formula	symmetry	case	method	remark	result
Cs2BiCl5	I4mm	neutral Bi vacancy, 32-atom cell	HSE06	-	calculated maximum gap around the Fermi energy 1.808 eV; calculated HOMO-LUMO gap 1.580 eV; total magnetic moment per cell 1 Bohr magnetons; largest local magnetic moment (spin contribution) 0.289 Bohr magnetons
Lu2SeS	P4/mmm	-	PBEsol	-	V/N 20.1 Å³/atom
CuGe2Sr2	-	(010) surface slab, ~9 Å thick, indexed on the ordered crystal's axes	HSE06	doubtful: this k-mesh is coarse for a metal	electron work function 2.78 eV
Cu2MgS4Si	I-42m, tetragonal	(100) surface plane, 8.1 Å thick layer	PBEsol	-	electron affinity χ 4.66 eV
CaO6Ru2	P-31m, trigonal	neutral Ca on the Ru site, cell size N_atoms = 27	HSE06	doubtful: the cells may be in different spin or electronic states, so their differences needn't come from the stated change	calculated maximum gap around the Fermi energy 1.052 eV; calculated HOMO-LUMO gap 1.052 eV
La2Rh2Zn	C2/c, monoclinic	(001) surface plane, 11.5 Å thick layer	r²SCAN+D3(BJ)	-	electron work function 3.41 eV
BeNaP	P4/nmm, tetragonal	-	PET-OMat-S (machine-learned potential)	-	V/N 15.9 Å³/atom
GeNbSc	I4/mmm, tetragonal	neutral missing Sc atom, cell size N_atoms = 30	BEEF-vdW	-	density of states within about 0.4 eV of the Fermi energy 0.826 states/eV per atom
FeHf4Pt	P4/mcc, tetragonal	(101) surface plane, 4.2 Å thick layer	PBEsol	-	surface energy 2.01 J/m²
Pt3V	P21/m, monoclinic	(100) surface plane, 9.4 Å thick layer	r2SCAN	-	average nearest-neighbor distance 2.627 angstrom; geometric slab thickness excluding atomic radii 7.952 angstrom; smallest interatomic separation 2.532 angstrom
Ag3GeS4	Pmn21, orthorhombic	(010) surface plane, 13.6 Å thick layer	PET-MAD-S 1.6 (machine-learned potential)	-	surface energy 0.18 J/m²
Sc4Pt2PdCu	R-3m	neutral Pd-on-Pt antisite, 32-atom cell, from the pure elements	r²SCAN+SOC	doubtful: it includes the strain energy of another functional's geometry	defect formation energy 0.91 eV